First-principles data

With r²SCAN, we obtain for RuPdNi$_2$B$_2$ [Fmm2] (biaxially strained by -0.8% in the (010) plane) (remark: doubtful: the average over energy may be far from the value at the Fermi level itself, and can even change the other way) a D(E) averaged from about 0.2 eV below to about 0.2 eV above E$_F$ of 0.461 states/eV per atom.
With HSE, we obtain for Zr$_2$MnZn [P4/mmm] (7.5 GPa) a D(E) averaged from about 0.2 eV below to about 0.2 eV above E$_F$ of 0.589 states/eV per atom and a ⟨v$_F$⟩ of 3.862 10⁵ m/s.
Calculations on OsCuO3 [R-3] with GGA-PBEsol yield a D(E) averaged from about 0.2 eV below to about 0.2 eV above E$_F$ of 0.789 states/eV per atom.
With revTPSS, we obtain for ordered Hf$_{0.5}$Ti$_{2.5}$Sn$_2$ [P4/m] (biaxially strained by +1.5% in the (001) plane) a D(E) averaged from about 0.2 eV below to about 0.2 eV above E$_F$ of 0.914 states/eV per atom.
With WC, we obtain for Ti3Co3GeSi2 [P-6] (+3% uniaxial strain along [0001]) a D(E) averaged from about 0.2 eV below to about 0.2 eV above E$_F$ of 0.680 states/eV per atom.
Calculations on ordered W$_{0.6}$Mo$_{0.4}$ [Fmmm] (-0.75% strain applied along the [001] axis) with r²SCAN yield a D(E) averaged from about 0.2 eV below to about 0.2 eV above E$_F$ of 0.463 states/eV per atom and a uniaxial stress (tension positive) of -2.783 GPa.
Calculations on RhCoHgAl [F$\bar{4}$3m] (keeping the RhCoZnAl lattice) with GGA-PBEsol yield a D(E) averaged from about 0.2 eV below to about 0.2 eV above E$_F$ of 0.566 states/eV per atom, a ⟨v$_F$⟩ of 3.597 10⁵ m/s, a Hill-averaged shear modulus G$_H$ of 71.77 GPa, an E$_{VRH}$ of 201.8 GPa, an elastic stiffness c11 of 404.8 GPa and an elastic stiffness c12 of 332.9 GPa.
With optB88-vdW, we obtain for CaYZn$_2$Ga$_2$ [P$\bar{3}$m1] a D(E) averaged from about 0.2 eV below to about 0.2 eV above E$_F$ of 0.412 states/eV per atom.